Calculated properties

Compound, Symmetry, System, expt., Method, Remark, Result
MgNbCo2, -, "film with its surfaces parallel to the (110) planes, thickness ≈ 9 Å, Ir substituted for the outermost Co", -, HSE06, -, calculated band-gap energy 0.00 eV
Ge2Sb2Se5, "P-3m1, no. 164", -, -, rev-vdW-DF2, doubtful: the gap is so narrow that the bands may be crossed or inverted, calculated band-gap energy 0.09 eV
Hf2TiMoN2, "Amm2, no. 38", -, -, PBEsol, -, E_form -1.17 eV/atom
ZnTe, R-3m, -, ZnTe (F-43m): electron mass 0.124 m_e, HISS, doubtful, effective mass of electrons 0.18 m_0
Hf3Si2, P4/mbm, "(101) surface, 9.6 Å film", -, GAM, -, electron work function 3.61 eV
Zr2TaNbTe8, "P-3m1, no. 164", "neutral tellurium monovacancy (site 3 of 4), 36-atom supercell", -, r2SCAN+D3(BJ), -, mean density of states in a window of roughly ±0.4 eV centred on EF 0.541 states/eV per atom
Mn3Si, Fm-3m, "Li substituting for Si, 1 in 8", -, mBEEF, doubtful: it includes the strain energy of another functional's geometry, ΔE_sub 3.44 eV
Ba2CaB2S6, "C2/m, no. 12", "(100) surface, 9.9-Å-thick slab", -, PBEsol, -, IP 4.23 eV
PuRh3, "Pm-3m, no. 221", "(111) surface, 6.8-Å-thick slab", -, HISS, "doubtful: the cells may be in different spin or electronic states, so their differences needn't come from the stated change", mean density of states in a window of roughly ±0.2 eV centred on EF 0.711 states/eV per atom
SnH2F2, P21, "sheet, 1 layer", -, rVV10, -, electron affinity (EA) 2.00 eV
Ca9In3N2, P-3m1, "neutral In vacancy (site 2 of 2), 28-atom cell", -, r2SCAN+rVV10, "doubtful: the average over energy may be far from the value at the Fermi level itself, and can even change the other way", mean density of states in a window of roughly ±0.4 eV centred on EF 0.633 states/eV per atom
alpha-NiMoO4, C2/m, "In substituting for Ni (site 2 of 2), 1 in 4", undoped NiMoO4 (C2/m): band gap 2.2 eV, r2SCAN+rVV10, -, calculated largest energy gap near the Fermi level 1.806 eV; calculated HOMO-LUMO energy gap ΔEHL 0.000 eV